Calculated properties

## GaInP$_{2}$ (P3m1, trigonal), uniaxial ε_[1$\bar{1}$00] = -3%, ε$_{⊥}$ = 0
GFN1-xTB (tight binding) results
energy relative to the unstrained structure: 7.953 meV/atom
uniaxial stress (tension positive): -3.604 GPa